DFT results

HSE predicts that substitutional Cd on the Ga site (site 2 of 3) in Ba2Au3Ga4Ge (space group C222, #21) (substituted fraction x = 1/12) has a density of states within about 0.4 eV of the Fermi level of 0.421 states/eV per atom.

HSE06+D3 predicts that TeSe2 (space group C2, #5) has a lattice constant a of 8.019 Å, a lattice constant b of 4.377 Å, a lattice constant c of 5.208 Å, a density of 5.189 g/cm³, a mean distance to the nearest neighbour of 2.441 Å and a β of the conventional cell of 91.43 °.

DFT-LDA predicts that the (100) surface of SrCaSi4 (space group I-4m2) (6.5 Å film) (remark: doubtful: it includes the strain energy of another functional's geometry) has a surface energy of 1.0 J/m2.

MACE-MPA-0+D3(BJ) (machine-learned potential) predicts that a neutral missing Cl atom in TiClI2 (space group Cmcm, #63) (32-atom cell, chemical potentials of the pure elements) has a formation energy of 3.3 eV.

GGA-PBEsol gives a (010)-oriented Ba3Au4Cu2 surface (space group C2/m, #12) (6.9 Å slab) a density of states within about 0.2 eV of the Fermi level of 0.374 states/eV per atom.

HISS gives a (001)-oriented CaIrGa4 surface (space group Pmma, #51) (13.8 Å slab) a work function of 3.3 eV.

r²SCAN gives substitutional Au on the Ta site in calcium pyrotantalate (Ca2Ta2O7) (space group Fd-3m, #227) (substituted fraction x = 1/8) a lattice constant a of 10.41 Å, a mean distance from the doped site to its 6 nearest neighbours of 1.988 Å and a change in volume per atom of -0.507 %.

GGA-PBEsol gives Ca4MgSn3 (space group C2/c, #15) a density of states within about 0.4 eV of the Fermi level of 0.631 states/eV per atom.

DFT-LDA predicts that titanium diboride (TiB2) (space group P-3m1, #164) has a density of states within about 0.4 eV of the Fermi level of 0.138 states/eV per atom.

TASK gives ScHfMn4 (space group F-43m, #216) a density of states within about 0.4 eV of the Fermi level of 0.829 states/eV per atom, a spin polarisation near the Fermi level of -37.14 % and a largest spin moment on one atom of 3.017 μB.

HSE gives a (11-20)-oriented LaYBiTe surface (space group R3m, #160) (9.0 Å slab) a calculated band gap of 0.0 eV.

r²SCAN gives a (100)-oriented ordered In0.2Al0.8N surface (space group I-4, #82) (7.1 Å slab) a surface energy of 3.6 J/m2.

GGA-PBEsol predicts that a (100)-oriented In5GaSb6 surface (space group C2, #5) (13.7 Å slab) has an ionization potential of 4.5 eV.

MS-PBEl predicts that Mg8Ga (space group I4/mmm, #139) has a density of states within about 0.4 eV of the Fermi level of 0.394 states/eV per atom.

HSEsol predicts that a (001)-oriented La8Al2Ge surface (space group C2/m, #12) (13.4 Å slab) has a calculated band gap of 0.0 eV.

GLLB-SC predicts that Be2SbN3 (space group Cmc21, #36) has a calculated band gap of 3.2 eV.